Nb in Im-3m (+1.6% biaxial strain in the (110) plane, other dimensions held) was studied in HSE06, where its DOS within ~0.2 eV of EF equals 1.288 states/eV per atom, its mean carrier speed at the Fermi energy equals 6.488 10⁵ m/s, its energy relative to the unstrained structure equals 9.978 meV/atom and its average in-plane stress (tensile positive) equals 5.846 GPa. Sr2RuRhO6 in R-3 was studied in optB88-vdW, where its DOS within ~0.2 eV of EF equals 0.260 states/eV per atom, its DOS spin polarization near EF equals 8.72 % and its largest local spin magnetic moment μ_spin equals 1.630 μ_B. Within PBEsol, MnAg2 in No. 12 (+0.5% isotropic strain within the (010) plane) is found to have a DOS within ~0.2 eV of EF of 0.567 states/eV per atom, a largest local spin magnetic moment μ_spin of 3.779 μ_B, an energy relative to the unstrained structure of 0.204 meV/atom and an average in-plane stress (tensile positive) of 0.386 GPa. Within OFR2, Mo2Cr2C3 in C2/m is found to have a DOS within ~0.2 eV of EF of 0.689 states/eV per atom. Within r2SCAN, TiAu6Pb in No. 12 is found to have a DOS within ~0.2 eV of EF of 0.428 states/eV per atom. Within HSE06, Y2MnNi4Sb3 in P-4m2 is found to have a DOS within ~0.2 eV of EF of 0.366 states/eV per atom, a DOS spin polarization near EF of 2.91 % and a largest local spin magnetic moment μ_spin of 4.191 μ_B. Within PBEsol, VSe in No. 194 (-2% isotropic strain within the (0001) plane) (remark: not the ground state) is found to have a DOS within ~0.2 eV of EF of 1.155 states/eV per atom, a mean carrier speed at the Fermi energy of 2.247 10⁵ m/s, a DOS spin polarization near EF of 42.13 %, a largest local spin magnetic moment μ_spin of 1.696 μ_B, an energy relative to the unstrained structure of 3.151 meV/atom and an average in-plane stress (tensile positive) of -1.368 GPa. Within LDA, CaAuGe2 in No. 63 (at the lattice parameters of SrAuGe2) is found to have a DOS within ~0.2 eV of EF of 0.368 states/eV per atom. Within LDA, MgMnSi in P4/nmm (+2.4% uniaxial strain along [001], other dimensions held) is found to have a DOS within ~0.2 eV of EF of 0.492 states/eV per atom, a DOS spin polarization near EF of -18.41 % and a largest local spin magnetic moment μ_spin of 2.142 μ_B. Within rev-vdW-DF2, ScInSeTe2 in No. 166 is found to have a DOS within ~0.2 eV of EF of 0.235 states/eV per atom. Within SCAN, La3PtGa5 in No. 189 is found to have a DOS within ~0.2 eV of EF of 0.417 states/eV per atom. Within PBEsol, Hf2VRu in No. 123 (at the lattice parameters of Hf2TaRu) is found to have a DOS within ~0.2 eV of EF of 1.313 states/eV per atom, a mean carrier speed at the Fermi energy of 3.173 10⁵ m/s, a modulus of rigidity (Hill average) of 66.39 GPa, an E_Hill of 170.1 GPa, an elastic stiffness c11 of 252.7 GPa and an elastic stiffness c12 of 79.81 GPa.